Simulation summary

NH3 adsorbed on TiN(111), with a full layer of F in the places of the next N (coverage 1.08 per nm², intact) was studied in r2SCAN+rVV10 (remark: an idealized termination), where its deformation energy of the surface equals 0.04 eV, its deformation energy of the adsorbate equals 0.00 eV, its interaction energy of the deformed adsorbate and surface equals -0.20 eV, its nonlocal dispersion term of the adsorption energy equals -0.10 eV, its zero-point energy change on adsorption equals 0.03 eV and its highest harmonic wavenumber of the adsorbate equals 3589 cm-1.
Within r2SCAN+rVV10, TaCl5 on clean α-Al2O3(0001) (coverage 0.73 per nm², intact) is found to have a deformation energy of the surface of 2.88 eV, a deformation energy of the adsorbate of 5.43 eV, an interaction energy of the deformed adsorbate and surface of -11.29 eV, a nonlocal dispersion term of the adsorption energy of -0.69 eV, a zero-point energy change on adsorption of 0.05 eV and a highest harmonic wavenumber of the adsorbate of 442 cm-1.
Within r2SCAN+rVV10, MgCp2 adsorbed on a free monolayer of MoS2, with one top S in 16 missing (coverage 0.72 per nm², intact) is found to have a deformation energy of the surface of 0.00 eV, a deformation energy of the adsorbate of 0.00 eV, an interaction energy of the deformed adsorbate and surface of -0.55 eV and a nonlocal dispersion term of the adsorption energy of -0.44 eV.
Within r2SCAN+rVV10, Zr(NMe2)4 adsorbed on Si0.5Ge0.5(100)-(2×1), with one H on each dimer atom (coverage 0.82 per nm², intact) (remark: one random arrangement of the alloy) is found to have a deformation energy of the surface of 0.01 eV, a deformation energy of the adsorbate of 0.03 eV, an interaction energy of the deformed adsorbate and surface of -0.71 eV and a nonlocal dispersion term of the adsorption energy of -0.54 eV.